First-principles data

1. RbVN2 [I-42d]: r²SCAN+rVV10 formation energy -0.99 eV/atom
2. Ba-Ni-Cu compound BaNi2Cu3 [Cmcm], (310)-oriented surface, non-spin-polarized: RPBE surface energy 0.80 J/m2
3. CaIrIn [Pnma], (101) surface: the study of adsorption in HSE06 (starting from r²SCAN's structures) adsorption energy of O by HSE06 -0.46 eV
4. Al2TeSe2 [I4_1md]: r²SCAN bulk modulus 27 GPa